We ran LDA on Sn substituting for Sb (site 2 of 2) in a sheet of BiSb3O4Br4 (1 in 6) (remark: doubtful) and found that its E_vac − E_VBM is 5.97 eV.

We ran HSE06 on a (11-20)-oriented surface of Ca2NH [#164] (film thickness 3.5 Å) and found that its E_vac − E_VBM is 1.92 eV.

We ran revTPSS on a (100)-oriented surface of ordered Ga0.8Al0.2Sb [#44] (film thickness 4.3 Å) and found that its E_vac − E_VBM is 4.91 eV.

When a (0001)-oriented surface of Zr2HfS6 [#164] (film thickness 8.7 Å) is calculated with SCAN, the E_vac − E_VBM is 5.70 eV.

We ran PBEsol on the (010) surface of GeSi2N4 [P21/m] (5.9 Å film) and found that its E_vac − E_VBM is 6.23 eV.

We ran PBEsol on a film with its surfaces parallel to the (100) planes of MgSiO3 (approximately 10 Å thick, indexed in the unit cell of the ordered structure) and found that its E_vac − E_VBM is 6.52 eV.

We ran PBE+D3(BJ) on a 2D sheet of MoW2S3Se3 [#8] (1-layer-thick film) (remark: doubtful) and found that its E_vac − E_VBM is 5.27 eV.

When a (010)-oriented surface of Ge2Sb2Te5 [#8] (film thickness 12.0 Å) is calculated with PBEsol, the E_vac − E_VBM is 4.47 eV.

When a (0001)-oriented surface of rh-In2O3 (film thickness 7.3 Å) is calculated with revPBE+D3(BJ), the E_vac − E_VBM is 6.52 eV. As measured, In2O3 (Ia-3) has an ionisation energy of 8.15 eV.

When the (010) surface of Sb2SeTe2 [C2/m] (6.3 Å film) is calculated with PBEsol, the E_vac − E_VBM is 4.59 eV.

We ran HSE06@PBE on a 2D sheet of Bi4Sb2Te3S6 (remark: doubtful) and found that its E_vac − E_VBM is 5.76 eV.

When a film with its surfaces parallel to the (110) planes of HgS (roughly 12 Å in thickness, outermost S sites occupied by Se) is calculated with LDA, the E_vac − E_VBM is 5.48 eV.

When a (11-20)-oriented surface of ordered GaP0.5As0.5 [#156] (film thickness 3.9 Å) is calculated with LDA+SOC, the E_vac − E_VBM is 5.81 eV.

We ran PBE on a film with its surfaces parallel to the (110) planes of HgTe (around 7 Å in thickness) and found that its E_vac − E_VBM is 4.97 eV.

We ran PBE on the (110) surface of Pb4TeSSe2 [P4mm] (6.1 Å film) and found that its E_vac − E_VBM is 4.33 eV.

We ran LDA on a (11-20)-oriented surface of ordered Sc0.5Al0.5N [#160] (film thickness 6.5 Å) and found that its E_vac − E_VBM is 4.60 eV.

We ran PBEsol on a (11-20)-oriented surface of Ge5Si2C [#156] (film thickness 7.5 Å) and found that its E_vac − E_VBM is 4.93 eV.

When a (11-20)-oriented surface of ordered Sc0.5Ga0.5N [#156] (film thickness 10.1 Å) is calculated with r2SCAN, the E_vac − E_VBM is 4.50 eV.

When a 2D sheet of Sb3GaSe4Te2 [#8] (2L) is calculated with LDA (remark: doubtful), the E_vac − E_VBM is 4.99 eV.

We ran rVV10 on the (100) surface of Li2HfO3 [C2/m] (9.3 Å film) and found that its E_vac − E_VBM is 6.11 eV.

When a (110)-oriented surface of Na2S [#225] (film thickness 6.8 Å) is calculated with PBE, the E_vac − E_VBM is 4.50 eV.

We ran HSE06 on a (100)-oriented surface of CdPbS2 [#31] (film thickness 3.9 Å) and found that its E_vac − E_VBM is 5.58 eV.

When a (110)-oriented surface of CuLiO [#139] (film thickness 12.0 Å) is calculated with PBE, the E_vac − E_VBM is 3.94 eV.

When a 2D sheet of BiSbTe3 [#160] (2L) is calculated with r²SCAN+rVV10 (remark: doubtful), the E_vac − E_VBM is 5.14 eV.